First-principles data

Compound & Symmetry & Theory & Remark & Electron MFP for e-ph scattering ℓe-ph(300 K) [nm] & Phonon-limited electrical resistivity at 300 K [uOhm cm] \\
\hline
Fe5Al4 & I4/mmm & phonons alone in PBEsol, with the spins held in order, at 300 K & - & 7.0 & 24.13 \\
hexagonal MnPtGa & - & phonons alone in PBEsol, with the spins held in order, at 300 K & - & 10.0 & 13.40 \\
FeCo2 & P4/mmm & phonons alone in PBEsol, with the spins held in order, at 300 K & - & 46.2 & 3.21 \\
GdZn2 & Fd-3m & phonons alone in PBEsol, with the spins held in order, at 300 K & - & 4.0 & 52.32 \\
C15 HfFe2 & Fd-3m & phonons alone in PBEsol, with the spins held in order, at 300 K & - & 6.0 & 19.90 \\
GdCo3ZnB & P6/mmm & phonons alone in PBEsol, with the spins held in order, at 300 K & - & 10.0 & 18.95 \\
Fe13Co2 & C2/m & phonons alone in PBEsol, with the spins held in order, at 300 K & - & 13.7 & 8.41 \\
Fe7Co2 & P-3m1 & phonons alone in PBEsol, with the spins held in order, at 300 K & - & 29.5 & 5.44 \\
Co5Ir & C2/m & phonons alone in PBEsol, with the spins held in order, at 300 K & - & 5.7 & 16.70 \\
MnFe2Co3 & P4/mmm & phonons alone in PBEsol, with the spins held in order, at 300 K & - & 30.5 & 6.58 \\
FeNiPt2 & P4/mmm & phonons alone in PBEsol, with the spins held in order, at 300 K & - & 36.8 & 4.17 \\
MnRh3 & Pm-3m & phonons alone in PBEsol, with the spins held in order, at 300 K & - & 4.1 & 18.75 \\
Fe9Co7 & Pm-3m & phonons alone in PBEsol, with the spins held in order, at 300 K & - & 58.5 & 2.39 \\
Fe2Co3Al & Cmmm & phonons alone in PBEsol, with the spins held in order, at 300 K & - & 26.9 & 5.48 \\
Ni2Pd3 & C2/c & phonons alone in PBEsol, with the spins held in order, at 300 K & - & 60.5 & 3.38 \\
rhombohedral Y2Fe17 & R-3m & phonons alone in PBEsol, with the spins held in order, at 300 K & relaxed again to a volume 10% smaller than its try's & 1.4 & 159.84 \\